Simulation summary

r2SCAN+rVV10 predicts that Ir on Al's site in Al2SbAs [P-4m2] (an ordered alloy) has a distance from the Ir atom to its nearest neighbour, As (charge +2) of 2.40 Å, a displacement of the Ir atom from the lattice site (charge +2) of 0.14 Å, a distance from the Ir atom to its nearest neighbour, As (charge +1) of 2.41 Å, a displacement of the Ir atom from the lattice site (charge +1) of 0.20 Å, a distance from the Ir atom to its nearest neighbour, As (charge 0) of 2.42 Å and a displacement of the Ir atom from the lattice site (charge 0) of 0.28 Å.

HISS gives the (Ta_Hf + Hᵢ) complex in monoclinic HfO₂ (total magnetization (μB): 0 for q = +2, 1 for q = +1, metastable minimum for q = +1) (remark: one charge is never the lowest (negative U); the pair isn't bound at some charges; the host also self-traps holes; such values missed their lab check) a vertical emission energy if radiative (hole capture at charge +1) of 3.89 eV and a vertical photoionization energy (hole release from charge +2) of 5.83 eV.

HSE06 on r2SCAN geometries predicts that Zn2SnO4 (P4122) with Ga on 12.5% of the Zn sites (3.1×10²¹ cm⁻³) (periodic array of neutral dopants, site beside 6 O, at the undoped r2SCAN lattice, site symmetry 2, no spin-orbit coupling) (remark: this method missed its lab check; another form is close in energy, and other methods may prefer it) has a computed change in the band gap (undoped host with as many electrons in jellium) of -0.291 eV, a rise of the absorption edge (undoped host with as many electrons in jellium) of 1.766 eV, an optical effective mass (undoped host with as many electrons in jellium) of 0.539 m_e and a unscreened plasma energy (undoped host with as many electrons in jellium) of 2.81 eV.

rev-vdW-DF2 predicts that the reaction Ir(hfac)(CO)2(g) + 5/4 N2H4(g) → Ir(s) + CF3CHO(g) + 2 HCN(g) + 3 CO(g) + 1/4 N2(g) + 3 HF(g) (hfac: hexafluoroacetylacetonate) (remark: this method missed its lab check, putting depositions too far uphill) has an electronic reaction energy of 3.36 eV, a reaction free energy with each gas at 1 bar (200 °C) of -2.54 eV, a reaction free energy with each gas at 1 bar (300 °C) of -3.64 eV and a reaction free energy with each gas at 1 bar (400 °C) of -4.73 eV.